Simulation summary

Compound, Symmetry, System, Theory, Result, experiment
ordered AlP₀.₇₅As₀.₂₅, P-4m2, with +1.5% equibiaxial strain applied parallel to (001), PBE, lattice constant a 3.993 Å; lattice constant c 10.97 Å, -
Zn3SiSe, P3m1, -, rev-vdW-DF2, formation energy 0.0 eV/atom, -
galena (PbS), -, "(001) surface, film 18.0 angstroms in thickness", PBE, ionization energy 4.5 eV, PbS (Fm-3m): ionisation energy 5 eV (photoemission threshold)
Ga5P3As2, R3m, "(11-20) surface, 5.9 Å film", PBE, electron affinity 4.8 eV, -
ordered Zr₀.₅Ti₀.₅N, R-3m, "hafnium incorporated on the titanium sublattice, doped with 25% hafnium", PBEsol, density of states within about 0.4 eV of the Fermi level 0.371 states/eV per atom, -
ordered LiAl₀.₂₅Ga₀.₇₅C, P-43m, -, PBEsol, mean electron effective mass 0.37 m_e, -
Ge2 Ni3 Pt3 Si1, Pm, -, PBE, density of states within about 0.4 eV of the Fermi level 0.303 states/eV per atom, -
ordered Sn₀.₅Si₀.₂₅Ge₀.₂₅O₂, Immm, -, LDA, hole mass (harmonic mean over directions) 1.333 m_e, -